With DFT-r2SCAN, we obtain for Sr5Au2O8 (I4/mmm) an electron mass (in the ab plane) of 0.44 m_e and an electron mass (along c) of 2.3 m_e.